{"compound": "Re11Ti5", "space_group": "#221", "method": "r²SCAN", "incompressibility [GPa]": 301}
{"compound": "IrMnY", "space_group": "#62", "method": "r2SCAN+rVV10", "incompressibility [GPa]": 120}
{"compound": "Ga2OSc4", "space_group": "#139", "method": "r²SCAN", "incompressibility [GPa]": 94}
{"compound": "B36Sc17Sn", "space_group": "#166", "method": "r²SCAN", "incompressibility [GPa]": 192}
{"compound": "Sc8As4Se3", "space_group": "C2/m", "method": "GGA-PBEsol", "incompressibility [GPa]": 83}
{"compound": "Ag2GeO3", "space_group": "P212121", "method": "r²SCAN", "incompressibility [GPa]": 89}
{"compound": "CaCdO6Ti2", "space_group": "#146", "method": "r²SCAN", "incompressibility [GPa]": 160}
{"compound": "Pb4CrSn11Te16", "space_group": "I4/mmm", "method": "r2SCAN+rVV10", "incompressibility [GPa]": 39}
{"compound": "Bi3Nd5", "space_group": "#193", "method": "r2SCAN+rVV10", "incompressibility [GPa]": 61}
{"compound": "BCsF4", "space_group": "#62", "method": "r²SCAN", "incompressibility [GPa]": 16}
{"compound": "P6Pt4Sr", "space_group": "#15", "method": "r2SCAN+rVV10", "incompressibility [GPa]": 159}
{"compound": "P6Pd21Pr2", "space_group": "#225", "method": "r²SCAN", "incompressibility [GPa]": 166}
{"compound": "As27Ga26Hf", "space_group": "#216", "method": "r²SCAN", "incompressibility [GPa]": 71}
{"compound": "Bi2Ca3O", "space_group": "#63", "method": "r²SCAN", "incompressibility [GPa]": 44}
{"compound": "Hf2IrAl8", "space_group": "P4/mmm", "method": "r²SCAN", "incompressibility [GPa]": 123}
{"compound": "Al5BaSr2", "space_group": "#194", "method": "r²SCAN", "incompressibility [GPa]": 41}